Computed values

Compound & Symmetry & System & Method & Computed minimum direct band gap [eV] \\
\hline
Hf2N2O & P21/m & (010) surface, 5.1 Å film & HSE06 & 2.392 \\